1. amorphous indium gallium zinc oxide with an atomic ratio of In:Ga:Zn = 1:3:6, Zn atom (bonded to 4 O; 3.84 Å from the defect) at interstitial H (charge -1; as a hydroxyl; nearest metals Zn at 2.3 Å, Zn at 2.4 Å, Ga at 2.4 Å, Zn at 2.7 Å and Zn at 2.9 Å): DFT (r2SCAN) (remark: such values missed their lab check; a learned potential made the glass; metals trap two of the electrons, and in HSE06 such forms are almost never as stable as charge +1; the sign means little, as η is near 1) quadrupole coupling C_Q of ⁶⁷Zn -28.4 MHz, field-gradient asymmetry η 0.91
2. alpha-Al2O3 [R-3c], Mg on Al's site next to interstitial H, charge +1, spin 1/2, about C1 symmetry: DD-PBE0 on HSE06 geometries (remark: this charge is never the stable one) net spin on all the Al atoms -0.02 electrons, net spin on all the H atoms 0.00 electrons, net spin on all the Mg atoms 0.00 electrons, net spin on all the O atoms 1.02 electrons
3. Sc_Al + Sc_Al defect pair at the 180° domain wall parallel to (21$\bar{3}$0) in hexagonal wurtzite AlN, IDB* wall with one kink per 2.5 unit cells, moving by kink propagation, q = 0, defect sites (0.333, 0.667, 0) and (-0.667, 0.667, 0) in the non-polar parent cell, wall area per defect 82 Å²: LDA on r²SCAN+rVV10 geometries (remark: not checked against measurements) highest overall climb for the wall to pass the defect (easier direction) 1.095 eV, highest overall climb for the wall to pass the defect (harder direction) 1.146 eV, barrier for the same area of wall without the defect 0.976 eV
4. bare Cu(111), surface Cu atom (bonded to H and 9 Cu, and to Si of the adsorbate; 0.1 Å above the adsorbate-free surface's top heavy atom) beside reacted SiH3Cl (split into ClH2Si (on Cu) and H (on Cu)), coverage 1.14 per nm²: PBEsol ΔSCF on r²SCAN+rVV10 geometries (remark: its lab check passed, but had no case like this; other products may be lower) core-level Cu 2p3/2 binding energy (from the Fermi level, calibrated to one measured line) 933.11 eV, core-level Cu 2p3/2 binding-energy shift (relative to the substrate's own line) 0.30 eV
5. gaseous PtBr2(CO)2, name: dibromodicarbonylplatinum: r²SCAN-D4//ωB97X-D3(BJ) (remark: not checked against measurements) vertical ionization energy 9.34 eV, adiabatic ionization energy 9.16 eV, vertical electron affinity 1.26 eV, adiabatic electron affinity 2.06 eV, anion vertical detachment energy 2.97 eV
6. gas-phase reaction ZrCpMe3 → ZrCpMe2 + Me: a collision-limit estimate on PBE0-D3(BJ) (remark: not checked against measurements) log10 of an upper bound on the high-pressure rate constant in s⁻¹ (200 °C) -14.3, log10 of an upper bound on the high-pressure rate constant in s⁻¹ (300 °C) -8.7, log10 of an upper bound on the high-pressure rate constant in s⁻¹ (400 °C) -4.8
7. ZnO, Li$_{\mathrm{Zn}}$–Si$_{\mathrm{Zn}}$ center, net charge +1 e: DFT (r2SCAN) (remark: such values missed their lab check, which had only other elements) initial-state Zn 2p binding-energy shift from the perfect crystal (mean over 3 atoms 2.8 Å from the defect's centre) 0.62 eV, initial-state Zn 2p binding-energy shift from the perfect crystal (mean over 2 atoms 3.6 Å from the defect's centre) 0.79 eV, initial-state Zn 2p binding-energy shift from the perfect crystal (mean over 2 atoms 4.2 Å from the defect's centre) 0.10 eV, initial-state Zn 2p binding-energy shift from the perfect crystal (mean over 2 atoms 4.3 Å from the defect's centre) 0.78 eV, initial-state Zn 2p binding-energy shift from the perfect crystal (mean over 2 atoms 4.6 Å from the defect's centre) 0.07 eV
8. zircon (ZrSiO$_4$), v$_{\mathrm{Si}}$, charge -3, spin 1/2, about Cs symmetry, nucleus: Zr with 8 O at 1.91 to 2.37 Å, 4.52 Å from the atom with the most spin: hybrid DFT (HSE06) (remark: this charge is never the stable one; the isotropic part is numerically unsure by about 3 MHz; the isotropic part lacks core polarization) isotropic ⁹¹Zr hyperfine coupling a -3.18 MHz
9. amorphous indium gallium zinc oxide with an atomic ratio of In:Ga:Zn = 5:1:6, Zn atom (bonded to 4 O; 2.38 Å from the defect) at interstitial H (charge -1; as a hydroxyl; nearest metals Zn at 2.3 Å, Zn at 2.4 Å, In at 2.7 Å, In at 2.7 Å and In at 3.1 Å): DFT (r2SCAN) (remark: not checked against measurements; a learned potential made the glass; metals trap two of the electrons, and in HSE06 such forms are almost never as stable as charge +1; includes a lasting rearrangement of the glass; without the cell's charged background, about 0.2 eV higher per unit of positive charge; with the core hole its sign may differ) initial-state Zn 1s binding-energy shift (relative to its element's mean in the defect-free film) 0.25 eV, initial-state Zn 1s binding-energy shift (relative to the same atom without the defect) 0.01 eV
10. O-vacancy defect near the interface of an amorphous HfO$_2$ film on amorphous SiO$_2$, 2.7 Å into the amorphous HfO2 from interface 1, total charge 0, reaction: the O vacancy + H2 → 2 H on its cations: r²SCAN+rVV10 (remark: one path at one site in one model; not checked against measurements) energy of the initial state relative to the neutral site alone and H2 in the gas 1.17 eV, energy of the transition state relative to the neutral site alone and H2 in the gas 1.30 eV, energy of the final state relative to the neutral site alone and H2 in the gas -1.32 eV
11. one Ta atom on free-standing monolayer h-BN with a single B vacancy whose 3 rim atoms are replaced by O: r²SCAN+rVV10 (remark: not checked against measurements; assumes that the spin changes freely) barrier to pass through the sheet from its deepest site 1.86 eV
12. an isolated pair of neutral H and Sn atoms, lowest electronic state found, relative to the separate atoms: scalar-relativistic LDA (remark: not checked against measurements) interaction energy (0.25 Å apart) 660.1 eV, interaction energy (0.3 Å apart) 447.2 eV, interaction energy (0.35 Å apart) 309.7 eV, interaction energy (0.4 Å apart) 218.8 eV, interaction energy (0.45 Å apart) 157.8 eV, interaction energy (0.5 Å apart) 116.3 eV
13. W (110), bare, reaction Ru(EtCp)(dmpd) → C14H19Ru* + H* (by C-H scission; Ru(EtCp)(dmpd) = (2,4-dimethylpentadienyl)(ethylcyclopentadienyl)ruthenium), A = 1.13 nm² per cell: r²SCAN+rVV10 (remark: not checked against measurements) reaction energy (from the separated reactants to the adsorbed products) -6.63 eV
14. amorphous In-Zn oxide (In:Zn = 1:3), O atom (bonded to 1 In and 3 Zn; 3.73 Å from the defect) at interstitial H (charge -1; as a hydroxyl; nearest metals Zn at 2.2 Å, In at 2.4 Å, Zn at 2.5 Å, In at 2.6 Å and Zn at 2.6 Å): LAK on r²SCAN geometries (remark: such values missed their lab check; a learned potential made the glass; it may ionize in a larger cell; metals trap two of the electrons, and in HSE06 such forms are almost never as stable as charge +1; includes a lasting rearrangement of the glass) quadrupole coupling C_Q of ¹⁷O 1.01 MHz
15. the gas-phase dissociative electron attachment e⁻ + WO2(NH2) → WO(NH2) + O⁻: r²SCAN-D4//ωB97X-D3(BJ) (remark: not checked against measurements) thermochemical threshold energy at 0 K 6.20 eV
16. methylated silica glass (SiCOH) with three Si atoms per methyl group (simulation cell Si$_{30}$C$_{10}$O$_{55}$H$_{30}$), reaction Si-CH3 + H2 → Si-H + CH4 of one molecule with one Si-CH3 bond, arithmetic mean across 3 typical bonds: rev-vdW-DF2 on r²SCAN+rVV10 geometries (remark: barely checked against measurements; the glass is a bond-switching model; probably about 0.2 eV too low, to judge by coupled cluster on molecules) transition-state energy (relative to the free gas and the empty glass) 2.93 eV, activation barrier (from the molecule's lowest state beside the bond) 2.95 eV
17. Si$_3$H$_8$ adsorbed on NiSi(111) exposing both Ni and Si atoms: detailed balance with unit sticking on r²SCAN+rVV10//rev-vdW-DF2 (remark: the same calculation in rev-vdW-DF2 missed its lab check on binding energies; some starts fell apart, so it may be short-lived) log10 of the desorption rate constant in s⁻¹ (200 °C) 10.2, log10 of the desorption rate constant in s⁻¹ (300 °C) 11.3, log10 of the desorption rate constant in s⁻¹ (400 °C) 12.0
18. aqueous cleavage of the Si-H bond of Si(NH2)3-H (a cluster model of hydrogen-rich nitride or polysilazane) by water, pure water, 3 explicit water molecules added, via the associative pathway: ωB97M-V/SMD//B3LYP-D4 (remark: this method missed its lab check) Gibbs energy of the third intermediate relative to the separated reactants (with the bond broken and a new group on the center, 25 °C) -6.4 kJ/mol, Gibbs energy of the fourth transition state relative to the separated reactants (H transfer, 25 °C) -1.4 kJ/mol, Gibbs energy of the product complex relative to the separated reactants (25 °C) -102.5 kJ/mol
19. indium gallium oxide (amorphous, 1 In per 5 Ga), Ga atom (bonded to 5 O at 1.88 to 2.06 Å), defect-free quenched configuration #1: DFT (r2SCAN) (remark: such values missed their lab check; a learned potential made the glass) quadrupole coupling C_Q of ⁷¹Ga -15.6 MHz, field-gradient asymmetry η 0.73
20. free-standing monolayer BiOCl: hybrid DFT (HSE06) calculated band gap 3.77 eV
21. interstitial H at the coincidence interface of tetragonal MoSi2(110) with β-Si3N4(0001), areal solute density 1/0.53 nm⁻², commensurate 3:1 surface cells, θ = 29.9°, ε(Si$_3$N$_4$) = 3.1%, 2.8%: DFT (r2SCAN) (remark: not checked against measurements; an idealized interface, with no sites tried inside the Si3N4; may not be fully relaxed; the fracture surfaces are metastable; includes a transfer of charge that parted faces wouldn't have) free-surface segregation energy from an interstitial site in bulk MoSi2 (negative if bound) (solute on the Si3N4 fracture surface) -2.36 eV
22. aqueous cleavage of the Ge-S bond of Ge(OH)3-SGeH3 (a cluster model of sulfur-passivated germanium) by OH⁻, microsolvated by 3 extra waters, 1 mol/L etchant, associative route: PBE0-D3(BJ)/SMD//B3LYP-D4 (remark: this method missed its lab check; the change with temperature is unreliable) log10 of the Eyring rate per bond in s⁻¹ (80 °C, 1 mol/L of etchant) 5.5
23. h-BN [P63/mmc], interstitial Pt: DD-RSH-CAM (remark: a lower state may be missing; this method missed its lab check on levels) emission width at 300 K (electron capture at charge +1) 0.57 eV
24. gas-phase dissociative ionization e⁻ + AlMe(iBu) → Al(iBu) + CH3⁺ + 2 e⁻: CCSD(T)//ωB97X-D3(BJ) (remark: not checked against measurements) thermochemical threshold energy at 0 K 11.70 eV
25. gas-phase electron-impact dissociative ionization BCl(OH$_2$) + e⁻ → H$_2$O⁺ + BCl + 2e⁻: PBE0-D3(BJ)//ωB97X-D3(BJ) (remark: not checked against measurements) thermochemical threshold energy at 0 K 12.54 eV
26. an isolated pair of neutral Nb and Ba atoms, lowest electronic state found, spin-unrestricted: scalar-relativistic r²SCAN (remark: spin-contaminated, so the true ground state's may differ) net number of unpaired spins (0.6 Å apart) 1, net number of unpaired spins (2.4 Å apart) 5, net number of unpaired spins (2.6 Å apart) 5
27. amorphous InGaZnO$_4$, In atom (with a share of the trapped electrons; neighbours O at 2.13, 2.18, 2.22 and 2.23 Å; nearest metal Ga at 2.63 Å; 2.56 Å from the defect) at interstitial H (charge -1; as a hydroxyl; nearest metals Zn at 2.3 Å, Ga at 2.3 Å, In at 2.6 Å, Ga at 2.7 Å and Ga at 3.2 Å): r²SCAN ΔSCF (remark: not checked against measurements; a learned potential made the glass; it may ionize in a larger cell; metals trap two of the electrons, and in HSE06 such forms are almost never as stable as charge +1; includes a lasting rearrangement of the glass; without the cell's charged background, about 0.2 eV higher per unit of positive charge) core-level In 3d binding-energy shift (relative to its element's mean in the defect-free film) -0.48 eV
28. beta-Si$_3$N$_4$ [P6$_3$/m], As$_{\mathrm{Si}}$: DD-RSH-CAM (remark: this charge state isn't settled) distance from the As atom to its nearest neighbour, N (charge +1) 1.76 Å, displacement of the As atom from the lattice site (charge +1) 0.01 Å, distance from the As atom to its nearest neighbour, N (charge -1) 1.84 Å, displacement of the As atom from the lattice site (charge -1) 1.49 Å, distance from the As atom to its nearest neighbour, N (charge -3) 1.91 Å, displacement of the As atom from the lattice site (charge -3) 1.90 Å
29. alpha-quartz SiO2 [P3221], B on Si's site next to P on Si's site, in its lowest form at each charge: HSEsol (remark: its two charges lie on unlike sites or axes; not checked against measurements) transition level above valence band (+1/0) 0.78 eV, pressure coefficient of the transition level's height above the valence band (+1/0) 70 meV/GPa, pressure coefficient of the transition level's depth below the conduction band (+1/0) 34 meV/GPa
30. tetragonal Hf$_{0.5}$Zr$_{0.5}$O$_2$ (P42/nmc) with cation sites 6.25% occupied by Ge and O sites 3.12% vacant, uncompensated, unstressed, disorder represented by a single Hf$_{15}$Zr$_{15}$Ge$_2$O$_{62}$ quasirandom cell: DFT-LDA (remark: the same calculation in r2SCAN+rVV10 missed its lab check) energy relative to the polar Pca21 phase -4.6 meV per formula unit
31. GaN, Ga$_{\mathrm{N}}$, most favourable atomic arrangement for each defect charge: hybrid DFT (HSE06) (remark: not checked against measurements) lowest principal value of the elastic dipole (positive if it expands the crystal) (charge -1, Fermi level at the valence band top) 18.5 eV, middle principal value of the elastic dipole (positive if it expands the crystal) (charge -1, Fermi level at the valence band top) 25.7 eV, highest principal value of the elastic dipole (positive if it expands the crystal) (charge -1, Fermi level at the valence band top) 30.0 eV
32. hydroxylated monoclinic HfO2(-111), with 2.3 terminal OH and 2.3 bridging OH per nm², reaction O-H* + Zr(NMe2)4 → O-Zr(NMe2)3* + HNMe2 (first ligand exchange), 1.31 nm² cell: HSE06-D3(BJ)//r²SCAN+rVV10 (remark: r2SCAN+rVV10 missed its lab check on barriers; includes a rearrangement after desorption) overall barrier (largest rise from any state to a later one, desorption included) 0.06 eV